Within DFT-r2SCAN, a freestanding sheet of NbLuS6 (in-plane uniaxial ε = +3%, ⊥ shortest lattice translation) is found to have a work function of 6.1 eV.
A sheet of Ti2SSe2Te was studied in optB86b-vdW (remark: doubtful), where its work function equals 5.4 eV.